DFT-r2SCAN run on In2Al2NAs3 in P3m1 finished: density = 4.902 g/cm³, mean distance to the nearest neighbour = 2.317 Å, lattice constant a = 3.966 Å, lattice constant c = 12.99 Å, mean distance from the N site to its 4 nearest neighbours = 2.203 Å
DFT-HSE06 run on TlSbF8 in Amm2 finished: density = 5.654 g/cm³, mean distance to the nearest neighbour = 1.985 Å, lattice constant a = 7.253 Å, lattice constant b = 6.429 Å, lattice constant c = 6.023 Å, mean distance from the Sb site to its 6 nearest neighbours = 1.903 Å
DFT-r2SCAN run on YTi2As3 in I4/mmm finished: density = 5.724 g/cm³, mean distance to the nearest neighbour = 2.602 Å, lattice constant a = 3.848 Å, lattice constant c = 16.04 Å, mean distance from the Ti site to its 6 nearest neighbours = 2.686 Å
DFT-r2SCAN run on ordered LaSc3Sb0.5As3.5 in Imm2 finished: density = 5.261 g/cm³, mean distance to the nearest neighbour = 2.784 Å, lattice constant a = 8.136 Å, lattice constant b = 11.41 Å, lattice constant c = 8.114 Å, mean distance from the La site to its 6 nearest neighbours = 2.981 Å
DFT-PBEsol run on LaPt2Ge2 in I4/mmm finished: density = 11.69 g/cm³, mean distance to the nearest neighbour = 2.680 Å, lattice constant a = 4.357 Å, lattice constant c = 10.10 Å, mean distance from the La site to its 16 nearest neighbours = 3.332 Å [experimental value: a = 4.412, c = 9.923 Å (CeAl2Ga2 type)]
DFT-PBEsol run on FeGaSn in Pmmm (remark: not the ground state; doubtful) finished: density = 8.109 g/cm³, mean distance to the nearest neighbour = 2.517 Å, lattice constant a = 2.853 Å, lattice constant b = 4.062 Å, lattice constant c = 4.316 Å, mean distance from the Sn site to its 10 nearest neighbours = 2.791 Å
DFT-PBEsol run on Mg2SnCdTe4 in C2/m finished: density = 5.965 g/cm³, mean distance to the nearest neighbour = 2.986 Å, lattice constant a = 14.21 Å, lattice constant b = 4.276 Å, lattice constant c = 7.350 Å, β of the conventional cell = 99.96 °
DFT-r2SCAN run on ordered Sc0.8Ga0.2N in I-4m2 finished: density = 3.815 g/cm³, mean distance to the nearest neighbour = 2.073 Å, lattice constant a = 3.399 Å, lattice constant c = 24.08 Å, mean distance from the Sc site to its 4 nearest neighbours = 2.104 Å
DFT-r2SCAN run on CsAlSe2 in C2/c finished: density = 3.790 g/cm³, mean distance to the nearest neighbour = 2.747 Å, lattice constant a = 7.806 Å, lattice constant b = 12.78 Å, lattice constant c = 6.051 Å, β of the conventional cell = 112.7 °
DFT-PBEsol run on FeIr3Pd3 in Cm (remark: not the ground state) finished: density = 16.25 g/cm³, mean distance to the nearest neighbour = 2.648 Å, lattice constant a = 8.959 Å, lattice constant b = 2.706 Å, lattice constant c = 8.061 Å, β of the conventional cell = 95.43 °
DFT-PBEsol run on Nd2Cu2Cd in Immm finished: density = 8.144 g/cm³, mean distance to the nearest neighbour = 2.724 Å, lattice constant a = 4.443 Å, lattice constant b = 5.797 Å, lattice constant c = 8.360 Å, mean distance from the Nd site to its 15 nearest neighbours = 3.328 Å
DFT-r2SCAN run on PbSnTe2 in P4/mmm finished: density = 7.163 g/cm³, mean distance to the nearest neighbour = 3.229 Å, lattice constant a = 4.567 Å, lattice constant c = 6.459 Å, mean distance from the Te site to its 6 nearest neighbours = 3.229 Å
r2SCAN+D3(BJ) run on YCu2As2Te2O4 in I4/mmm finished: density = 6.444 g/cm³, mean distance to the nearest neighbour = 2.265 Å, lattice constant a = 3.715 Å, lattice constant c = 25.58 Å, mean distance from the As site to its 4 nearest neighbours = 2.039 Å
DFT-r2SCAN run on La2Cu6Ga in P-3m1 finished: density = 7.794 g/cm³, mean distance to the nearest neighbour = 2.608 Å, lattice constant a = 5.490 Å, lattice constant c = 5.950 Å, mean distance from the Ga site to its 6 nearest neighbours = 2.654 Å
DFT-r2SCAN run on Ag3In2 in P-3m1 finished: density = 8.697 g/cm³, mean distance to the nearest neighbour = 2.815 Å, lattice constant a = 4.643 Å, lattice constant c = 5.659 Å, mean distance from the Ag site to its first shell of neighbours = 2.913 Å
DFT-r2SCAN run on Mg6SnSSe6 in R3m finished: density = 4.334 g/cm³, mean distance to the nearest neighbour = 2.741 Å, lattice constant a = 3.890 Å, lattice constant c = 67.57 Å, mean distance from the Mg site to its 6 nearest neighbours = 2.730 Å
DFT-HSE06 run on AgH2PO4 in Fdd2 finished: density = 3.896 g/cm³, mean distance to the nearest neighbour = 1.401 Å, lattice constant a = 10.28 Å, lattice constant b = 10.39 Å, lattice constant c = 6.534 Å, mean distance from the Ag site to its 8 nearest neighbours = 2.705 Å
DFT-r2SCAN run on ZrAu6Al in P4/mmm finished: density = 15.19 g/cm³, mean distance to the nearest neighbour = 2.870 Å, lattice constant a = 4.285 Å, lattice constant c = 7.739 Å, mean distance from the Au site to its 12 nearest neighbours = 2.935 Å
DFT-HSE06 run on NaAlSiO4 in I-4, I-4 order with 33% unlike pairs finished: density = 2.461 g/cm³, mean distance to the nearest neighbour = 1.749 Å, lattice constant a = 5.060 Å, lattice constant c = 22.46 Å [experimental value: NaAlSiO4 (nephelite, P63): density = 2.619 g/cm³ (294 K)]
DFT-r2SCAN run on Mg4RhHg2Ag in R-3m finished: density = 8.204 g/cm³, mean distance to the nearest neighbour = 2.782 Å, lattice constant a = 4.658 Å, lattice constant c = 22.92 Å, mean distance from the Hg site to its 14 nearest neighbours = 3.046 Å
DFT-r2SCAN run on Ir7Ag in Fm-3m finished: density = 20.82 g/cm³, mean distance to the nearest neighbour = 2.737 Å, lattice constant a = 7.740 Å, mean distance from the Ir site to its 12 nearest neighbours = 2.737 Å
DFT-r2SCAN run on LaZnGa in Imma finished: density = 7.165 g/cm³, mean distance to the nearest neighbour = 2.943 Å, lattice constant a = 5.505 Å, lattice constant b = 5.787 Å, lattice constant c = 7.974 Å, shortest distance from Ga to another atom = 2.821 Å
DFT-r2SCAN run on BeMgGe2As4 in I-42m finished: density = 4.495 g/cm³, mean distance to the nearest neighbour = 2.345 Å, lattice constant a = 5.628 Å, lattice constant c = 11.15 Å, mean distance from the Mg site to its 4 nearest neighbours = 2.539 Å
DFT-PBEsol run on CsZnIrCl6 in P312 finished: density = 3.838 g/cm³, mean distance to the nearest neighbour = 2.467 Å, lattice constant a = 6.232 Å, lattice constant c = 7.758 Å, mean distance from the Zn site to its 6 nearest neighbours = 2.454 Å
DFT-r2SCAN run on NbRh6Ga in P4/mmm finished: density = 11.43 g/cm³, mean distance to the nearest neighbour = 2.707 Å, lattice constant a = 5.448 Å, lattice constant c = 3.817 Å, mean distance from the Nb site to its 12 nearest neighbours = 2.722 Å
DFT-r2SCAN run on AgIn6Sb in P4/mmm finished: density = 7.532 g/cm³, mean distance to the nearest neighbour = 3.216 Å, lattice constant a = 4.788 Å, lattice constant c = 8.832 Å, mean distance from the Sb site to its 12 nearest neighbours = 3.358 Å
DFT-PBEsol run on RePd2Co in I4/mmm finished: density = 14.38 g/cm³, mean distance to the nearest neighbour = 2.597 Å, lattice constant a = 3.673 Å, lattice constant c = 7.841 Å, mean distance from the Re site to its 12 nearest neighbours = 2.657 Å
DFT-r2SCAN run on Nb2Ir3Co3 in P-6m2 finished: density = 14.14 g/cm³, mean distance to the nearest neighbour = 2.653 Å, lattice constant a = 5.432 Å, lattice constant c = 4.317 Å, mean distance from the Nb site to its 12 nearest neighbours = 2.705 Å
DFT-PBEsol run on Na4AuH3 in Fmmm finished: density = 3.452 g/cm³, mean distance to the nearest neighbour = 2.472 Å, lattice constant a = 7.635 Å, lattice constant b = 10.26 Å, lattice constant c = 14.35 Å, mean distance from the Na site to its 6 nearest neighbours = 2.618 Å
r2SCAN+D3(BJ) run on C6H4BClF3AsO2 in C2/c finished: density = 1.959 g/cm³, mean distance to the nearest neighbour = 1.261 Å, lattice constant a = 23.49 Å, lattice constant b = 8.719 Å, lattice constant c = 9.485 Å, β of the conventional cell = 92.03 °
DFT-PBEsol run on HfIn2F8 in C2/m finished: density = 4.811 g/cm³, lattice constant a = 9.052 Å, lattice constant b = 7.430 Å, lattice constant c = 5.749 Å, mean distance from the In site to its 5 nearest neighbours = 2.202 Å
DFT-r2SCAN run on SrPd2ZnAl in I-4m2 finished: density = 6.528 g/cm³, mean distance to the nearest neighbour = 2.690 Å, mean distance from the Zn site to its 4 nearest neighbours = 2.539 Å